Calculated properties

r²SCAN+rVV10 predicts that the band of the bend of OH bonded to Si (mixed with the Si-O stretch of OH bonded to Si; one mode per cell) at the reacting site before the step La-O-H* + Hf(NMe2)4 → La-O-Hf(NMe2)3* + HNMe2 (earlier: LaCp3 binds at O-H and loses Cp as CpH, then H2O replaces the grafted group's Cp with OH, releasing CpH (twice)) on α-cristobalite SiO2(101) with 4.9 single silanols per nm² (1.6 nm² cell) (remark: such values missed their lab check in r2SCAN+rVV10; other bonds also changed, which the equation doesn't show) has a harmonic frequency of 870 cm^-1.